Calculated properties

Crystal; System; Method; Remark; Log10 of an upper bound on the high-pressure rate constant in s⁻¹ (200 °C); Log10 of an upper bound on the high-pressure rate constant in s⁻¹ (300 °C); Log10 of an upper bound on the high-pressure rate constant in s⁻¹ (400 °C)
gas-phase reaction InH2Cl → InHCl + H; -; a collision-limit estimate on PBE0-D3(BJ); not checked against measurements; -13.7; -8.4; -4.6
the gas-phase reaction Ir(hfac)3 → Ir(hfac)2 + hfac; hfac: hexafluoroacetylacetonato; a collision-limit estimate on r2SCAN-D4//PBE0-D3(BJ); not checked against measurements; -15.3; -8.7; -4.1